Relaxed structures from a DFT study of Cl on O's site next to Na on Cu's site in Cu2O (Pn-3m)

They can include metastable forms and reference structures, such as a clean host or a free molecule. Learned potentials proposed many of the starting structures, and made any amorphous part.

A periodic cell (ClCu79NaO39, charge +1), relaxed in HSE06:
120
Lattice="-8.5633 4.2816 8.5633 8.5633 -8.5633 4.2816 8.5633 4.2816 8.5633" pbc="T T T"
Cu 1.041 -1.102 1.027
O 2.087 -2.21 2.062
Cu 3.236 -1.169 3.043
Cu 1.103 1.018 3.167
O 4.427 -0.133 3.989
O 4.262 -4.278 4.246
O 0.057 0.019 4.313
Cu 5.4 -1.115 5.203
Cu 3.443 0.867 5.159
Cu 7.501 -7.488 5.345
Cu 5.33 -5.344 5.317
Cu 3.207 -3.221 5.338
Cu 7.46 -3.177 5.301
Cu 1.091 -1.095 5.363
Cu -1.083 1.013 5.367
O 6.386 -6.441 6.378
O 2.149 -2.161 6.429
O 6.387 -2.101 6.378
O -2.105 2.131 6.413
O 6.421 2.13 6.426
Cl 2.308 1.977 6.586
Cu 7.322 -5.174 7.31
Cu 9.502 -3.008 7.3
Cu 5.317 -3.175 7.448
Cu 7.46 -1.024 7.443
Cu 1.082 -3.234 7.499
Cu -1.184 -1.221 7.523
Cu 3.229 -1.121 7.511
Cu 5.393 1.047 7.513
Cu -3.19 1.064 7.474
Cu -5.354 3.191 7.475
Cu -1.076 3.171 7.53
Cu 7.495 3.203 7.487
Cu 0.96 0.774 7.723
Cu 3.481 3.296 7.785
O 8.258 -3.932 8.251
O 4.266 0.008 8.55
O 8.566 -0.014 8.539
O 0.065 4.22 8.528
O -4.297 4.261 8.547
O 4.318 -4.281 8.554
O -0.184 -0.242 8.722
Na 9.439 -5.175 9.42
Cu 7.312 -3.01 9.499
Cu 5.381 -5.357 9.625
Cu 3.248 -3.245 9.639
Cu 11.819 -3.196 9.641
Cu 9.634 -1.089 9.611
Cu 7.529 1.042 9.643
Cu -3.21 3.197 9.591
Cu 1.022 -1.211 9.728
Cu 5.316 -1.036 9.658
Cu -1.153 0.982 9.699
Cu 3.235 1.046 9.681
Cu 1.102 3.182 9.652
Cu 5.49 3.248 9.776
O 2.193 -2.203 10.737
O 10.705 -2.169 10.687
O 2.163 2.124 10.727
O -2.153 2.155 10.69
O 6.362 -2.083 10.766
O 6.509 2.089 10.775
Cu -3.093 5.325 11.596
Cu 11.767 -1.08 11.75
Cu 9.628 1.032 11.746
Cu -3.22 1.066 11.747
Cu -1.063 3.208 11.748
Cu 1.092 -3.245 11.79
Cu 5.326 -3.212 11.788
Cu 9.673 -3.201 11.807
Cu 14.008 -3.14 11.847
Cu -1.067 -1.072 11.773
Cu 3.225 -1.097 11.789
Cu 7.493 -1.056 11.795
Cu 5.379 1.045 11.798
Cu 1.075 1.061 11.784
Cu 3.227 3.209 11.79
Cu 7.558 3.197 11.823
Cu 1.055 5.366 11.789
Cu 5.361 5.361 11.785
O 17.114 -4.283 12.839
O -0.007 0.003 12.842
O 4.279 -0.012 12.842
O 8.588 -0.009 12.849
O -0.021 4.288 12.823
O 4.296 4.291 12.847
O 13.047 -4.12 13.073
Cu 3.202 -3.22 13.892
Cu 7.57 -3.227 13.853
Cu 1.065 -1.069 13.909
Cu 5.385 -1.064 13.878
Cu 9.642 -1.059 13.932
Cu 7.484 1.031 13.901
Cu 3.228 1.081 13.884
Cu 5.335 3.185 13.895
Cu 1.093 3.251 13.865
Cu -1.074 5.352 13.909
Cu 3.222 5.352 13.911
Cu 11.835 -3.123 14.037
O 6.524 -2.104 14.892
O 6.354 2.056 14.94
O 2.199 2.207 14.913
O 2.141 -2.148 14.978
O 10.679 -2.105 15.035
O 2.142 6.404 14.978
Cu 3.253 -1.109 16.013
Cu 7.539 -1.065 16.031
Cu 5.306 1.004 16.047
Cu 3.246 3.234 16.025
Cu 1.069 5.339 16.041
Cu 11.777 -1.05 16.083
O 8.576 -0.015 17.137
O 4.313 4.272 17.108
O 4.251 -0.054 17.151
Cu 3.198 5.312 18.145
Cu 5.364 -1.091 18.199
Cu 9.64 -1.087 18.2
Cu 7.497 1.039 18.201
Cu 5.352 3.196 18.189
O 6.443 2.143 19.243

A periodic cell (ClCu79NaO39, charge +1), relaxed in DD-r2SCAN (12.1% exact exchange):
120
Lattice="-8.4975 4.2487 8.4975 8.4975 -8.4975 4.2487 8.4975 4.2487 8.4975" pbc="T T T"
Cu 1.027 -1.078 1.025
O 2.056 -2.184 2.055
Cu 3.205 -1.146 3.013
Cu 1.103 1.016 3.141
O 4.395 -0.116 3.936
O 4.239 -4.227 4.22
O 0.061 0.034 4.286
Cu 3.403 0.937 5.037
Cu 5.347 -1.081 5.16
Cu 7.448 -7.415 5.312
Cu 5.291 -5.293 5.284
Cu 3.185 -3.187 5.304
Cu 7.389 -3.128 5.27
Cu 1.078 -1.082 5.329
Cu -1.091 0.991 5.341
O 6.336 -6.385 6.338
O 6.324 -2.057 6.335
O 2.127 -2.144 6.385
O -2.092 2.12 6.376
O 6.377 2.131 6.387
Cl 2.302 1.971 6.524
Cu 7.26 -5.114 7.253
Cu 9.431 -2.975 7.257
Cu 1.073 -3.21 7.45
Cu 5.267 -3.133 7.391
Cu 7.393 -0.993 7.394
Cu -3.17 1.066 7.431
Cu -5.312 3.173 7.422
Cu 7.443 3.197 7.434
Cu -1.179 -1.206 7.469
Cu 3.199 -1.118 7.466
Cu 5.363 1.052 7.469
Cu -1.091 3.142 7.519
Cu 0.976 0.742 7.631
Cu 3.463 3.253 7.746
O 8.189 -3.886 8.194
O 4.294 -4.245 8.491
O 4.23 0.017 8.48
O 8.499 -0.008 8.489
O -4.261 4.236 8.481
O 0.072 4.18 8.481
O -0.18 -0.227 8.647
Na 9.288 -5.123 9.433
Cu 7.243 -2.957 9.42
Cu -3.176 3.183 9.515
Cu 5.341 -5.312 9.56
Cu 3.228 -3.214 9.561
Cu 11.727 -3.149 9.588
Cu 1.014 -1.19 9.649
Cu 9.557 -1.07 9.559
Cu 5.27 -1.01 9.59
Cu -1.135 0.989 9.622
Cu 3.216 1.043 9.618
Cu 7.471 1.043 9.582
Cu 1.104 3.159 9.602
Cu 5.451 3.232 9.715
O 2.181 -2.175 10.646
O 10.618 -2.136 10.631
O -2.128 2.153 10.61
O 6.311 -2.046 10.693
O 2.157 2.108 10.667
O 6.462 2.081 10.709
Cu -3.06 5.3 11.494
Cu 1.091 -3.204 11.698
Cu 5.288 -3.177 11.699
Cu 3.2 -1.08 11.698
Cu 11.68 -1.055 11.674
Cu -1.061 -1.049 11.692
Cu 7.441 -1.038 11.717
Cu 5.335 1.045 11.718
Cu 9.55 1.032 11.673
Cu -3.186 1.074 11.661
Cu 1.066 1.061 11.711
Cu -1.049 3.189 11.67
Cu 3.209 3.188 11.72
Cu 7.504 3.184 11.744
Cu 1.047 5.323 11.721
Cu 5.326 5.328 11.711
Cu 9.602 -3.155 11.76
Cu 13.899 -3.108 11.765
O -0.008 -4.228 12.742
O 4.241 -0.007 12.75
O -0.021 4.256 12.749
O -0.019 0.021 12.76
O 8.527 -0.005 12.771
O 4.269 4.267 12.764
O 12.948 -4.084 12.984
Cu 3.179 -3.182 13.776
Cu 7.524 -3.197 13.755
Cu 9.572 -1.052 13.841
Cu 1.052 -1.046 13.808
Cu 5.346 -1.045 13.777
Cu 7.426 1.025 13.81
Cu 3.205 1.077 13.792
Cu 1.092 3.231 13.779
Cu 5.297 3.167 13.803
Cu -1.063 5.32 13.82
Cu 3.199 5.316 13.82
Cu 11.744 -3.099 13.942
O 6.49 -2.069 14.774
O 6.298 2.036 14.839
O 2.194 2.196 14.818
O 2.127 -2.12 14.855
O 10.596 -2.092 14.939
O 2.124 6.357 14.877
Cu 3.225 -1.096 15.9
Cu 7.487 -1.047 15.919
Cu 5.254 1 15.94
Cu 3.226 3.217 15.926
Cu 1.06 5.304 15.934
Cu 11.688 -1.042 15.971
O 4.204 -0.044 17.038
O 8.512 -0.008 17.022
O 4.281 4.254 16.999
Cu 3.165 5.282 18.02
Cu 5.324 -1.068 18.068
Cu 9.568 -1.074 18.074
Cu 7.44 1.038 18.075
Cu 5.31 3.18 18.066
O 6.396 2.136 19.106

A periodic cell (ClCu79NaO39, charge +1), relaxed in r2SCAN:
120
Lattice="-8.4939 4.2469 8.4939 8.4939 -8.4939 4.2469 8.4939 4.2469 8.4939" pbc="T T T"
Cu 1.014 -1.066 1.012
O 2.05 -2.174 2.041
Cu 3.23 -1.159 2.998
Cu 1.112 1.01 3.09
O 4.448 -0.157 3.929
O 4.182 -4.27 4.204
O 0.029 0.047 4.227
Cu 3.319 0.977 4.81
Cu 5.386 -1.113 5.171
Cu 7.416 -7.407 5.299
Cu 5.277 -5.282 5.287
Cu 3.168 -3.182 5.289
Cu 7.431 -3.173 5.288
Cu 1.043 -1.065 5.285
Cu -1.105 0.996 5.32
Cl 2.164 2.071 6.213
O 6.334 -6.355 6.343
O 6.381 -2.085 6.344
O 2.098 -2.125 6.354
O -2.154 2.049 6.4
O 6.406 2.063 6.376
Cu 7.366 -5.258 7.383
Cu 1.06 -3.187 7.45
Cu 9.417 -3.196 7.363
Cu 5.31 -3.132 7.407
Cu 3.162 -1.109 7.45
Cu 7.436 -1.044 7.444
Cu 0.914 0.825 7.412
Cu -3.238 0.993 7.434
Cu -5.303 3.169 7.408
Cu 7.441 3.171 7.417
Cu -1.16 -1.145 7.461
Cu 5.333 1.039 7.456
Cu 3.514 2.989 7.642
Cu -1.185 3.079 7.586
O 8.356 -4.193 8.449
O 4.327 -4.187 8.546
O 4.203 0.006 8.471
O -0.105 -0.15 8.581
O 8.507 -0.037 8.56
Cu 7.218 -3.041 9.318
Cu 3.17 1.087 9.542
Cu -3.153 3.165 9.479
Cu 1.072 3.189 9.476
Cu 5.339 -5.317 9.591
Cu 3.23 -3.16 9.59
Cu 11.907 -3.061 9.566
Cu 1.044 -1.131 9.616
Cu 9.588 -1.106 9.609
Cu 5.3 -0.986 9.572
Cu -1.124 0.997 9.581
Cu 7.445 1.061 9.583
Cu 5.33 3.271 9.64
Na 9.425 -4.239 10.299
O 10.596 -2.277 10.63
O 6.397 -2.024 10.623
O -2.155 2.105 10.607
O 2.094 2.145 10.592
O 6.387 2.143 10.629
O 2.169 -2.122 10.662
Cu -3.004 5.247 11.454
Cu 5.356 -3.16 11.628
Cu 11.653 -1.139 11.638
Cu -3.221 1.025 11.65
Cu -1.043 3.137 11.646
Cu 1.077 -3.181 11.692
Cu 13.81 -3.149 11.733
Cu -1.051 -1.07 11.696
Cu 3.229 -1.047 11.704
Cu 7.504 -1.03 11.715
Cu 1.053 1.068 11.663
Cu 5.323 1.088 11.692
Cu 9.523 1.082 11.684
Cu 3.145 3.207 11.668
Cu 7.45 3.219 11.679
Cu 5.294 5.339 11.684
Cu 1.077 5.323 11.757
Cu 9.656 -2.601 12.341
O 8.622 -4.291 12.514
O 4.296 -4.255 12.657
O 0.013 0.001 12.74
O 0.011 4.19 12.719
O 4.21 4.275 12.719
O 4.288 0.014 12.762
O 8.514 0.058 12.818
O 12.748 -4.122 12.876
Cu 7.555 -3.254 13.626
Cu 3.231 -3.192 13.713
Cu 1.087 -1.066 13.79
Cu 5.397 -1.064 13.762
Cu 3.181 1.031 13.816
Cu 7.379 1.081 13.825
Cu 1.061 3.137 13.797
Cu 5.243 3.196 13.781
Cu -1.032 5.25 13.8
Cu 3.156 5.303 13.819
Cu 11.656 -3.07 13.92
Cu 9.571 -0.89 13.997
O 6.557 -2.136 14.712
O 2.181 -2.148 14.805
O 6.266 2.111 14.848
O 2.094 2.065 14.871
O 2.093 6.338 14.9
O 10.61 -2.023 15.018
Cu 3.291 -1.12 15.849
Cu 7.5 -1.083 15.893
Cu 5.28 0.998 15.922
Cu 3.148 3.111 15.949
Cu 11.732 -0.993 16.025
Cu 1.049 5.271 15.97
O 4.269 -0.079 17.011
O 8.503 -0.016 17.007
O 4.221 4.172 16.999
Cu 5.365 -1.121 18.047
Cu 3.133 5.242 18.014
Cu 9.543 -1.082 18.086
Cu 7.444 1.032 18.076
Cu 5.294 3.135 18.075
O 6.391 2.103 19.131
O 8.461 0.026 21.212

A periodic cell (ClCu79NaO39, charge +1), relaxed in HSEsol:
120
Lattice="-8.4545 4.2272 8.4545 8.4545 -8.4545 4.2272 8.4545 4.2272 8.4545" pbc="T T T"
Cu 1.025 -1.075 1.019
O 2.053 -2.171 2.043
Cu 3.19 -1.139 3.006
Cu 1.093 1.008 3.123
O 4.366 -0.111 3.933
O 8.444 -8.44 4.224
O 4.212 -4.209 4.201
O 0.058 0.031 4.263
Cu 5.322 -1.079 5.138
Cu 3.393 0.891 5.083
Cu 7.356 -3.118 5.244
Cu 7.408 -7.381 5.284
Cu 5.263 -5.267 5.258
Cu 3.167 -3.169 5.278
Cu 1.076 -1.072 5.301
Cu -1.076 0.998 5.309
O 6.304 -6.353 6.305
O 6.296 -2.053 6.303
O -2.079 2.11 6.341
O 2.119 -2.126 6.354
O 6.34 2.116 6.356
Cl 2.28 1.964 6.512
Cu 7.222 -5.092 7.221
Cu 9.379 -2.954 7.217
Cu 1.069 -3.187 7.412
Cu 5.245 -3.12 7.358
Cu -1.173 -1.2 7.433
Cu 3.186 -1.101 7.424
Cu 7.359 -0.997 7.358
Cu 5.326 1.044 7.429
Cu -3.151 1.06 7.39
Cu -5.288 3.156 7.387
Cu 7.402 3.175 7.399
Cu -1.068 3.133 7.456
Cu 0.948 0.768 7.618
Cu 3.436 3.254 7.704
O 8.144 -3.863 8.151
O 4.21 0.017 8.447
O 8.457 -0.01 8.444
O -4.244 4.213 8.443
O 0.069 4.167 8.432
O 4.271 -4.221 8.451
O -0.185 -0.231 8.614
Na 9.307 -5.104 9.311
Cu 7.211 -2.953 9.388
Cu 5.316 -5.282 9.512
Cu 3.211 -3.196 9.518
Cu 11.674 -3.138 9.534
Cu 9.512 -1.068 9.505
Cu 5.246 -1.01 9.546
Cu 7.434 1.034 9.532
Cu 1.092 3.145 9.546
Cu -3.167 3.166 9.474
Cu 1.008 -1.185 9.606
Cu -1.136 0.98 9.581
Cu 3.195 1.038 9.57
Cu 5.423 3.214 9.665
O 2.169 -2.165 10.599
O 10.57 -2.129 10.569
O 6.279 -2.04 10.645
O -2.123 2.141 10.561
O 2.138 2.101 10.608
O 6.428 2.067 10.651
Cu -3.051 5.273 11.448
Cu 1.082 -3.191 11.641
Cu 5.258 -3.162 11.647
Cu 3.184 -1.075 11.644
Cu 11.62 -1.053 11.613
Cu -1.055 -1.047 11.635
Cu 9.506 1.028 11.609
Cu -3.176 1.067 11.605
Cu -1.048 3.176 11.61
Cu 5.295 5.301 11.647
Cu 9.554 -3.148 11.681
Cu 13.831 -3.092 11.707
Cu 7.403 -1.032 11.659
Cu 5.309 1.038 11.659
Cu 1.059 1.055 11.65
Cu 3.188 3.174 11.655
Cu 7.464 3.165 11.682
Cu 1.041 5.301 11.657
O -0.016 0.017 12.695
O 4.221 -0.006 12.688
O 8.486 -0.002 12.701
O -0.023 4.239 12.678
O 4.243 4.246 12.695
O 12.885 -4.06 12.921
Cu 3.161 -3.168 13.715
Cu 7.481 -3.18 13.685
Cu 1.049 -1.043 13.741
Cu 5.319 -1.042 13.709
Cu 7.39 1.023 13.735
Cu 3.188 1.074 13.72
Cu 1.082 3.218 13.704
Cu 5.267 3.151 13.728
Cu -1.061 5.294 13.747
Cu 3.18 5.291 13.746
Cu 9.524 -1.041 13.769
Cu 11.686 -3.078 13.873
O 6.452 -2.064 14.705
O 2.178 2.189 14.738
O 2.116 -2.109 14.788
O 6.269 2.032 14.757
O 2.111 6.326 14.799
O 10.543 -2.076 14.861
Cu 3.219 -1.087 15.812
Cu 7.448 -1.042 15.837
Cu 3.209 3.203 15.839
Cu 11.63 -1.032 15.889
Cu 5.235 0.997 15.855
Cu 1.054 5.276 15.85
O 4.193 -0.044 16.946
O 8.469 -0.005 16.931
O 4.261 4.231 16.907
Cu 3.155 5.256 17.926
Cu 5.296 -1.065 17.978
Cu 9.518 -1.066 17.979
Cu 7.404 1.035 17.981
Cu 5.285 3.165 17.971
O 6.363 2.124 19.008
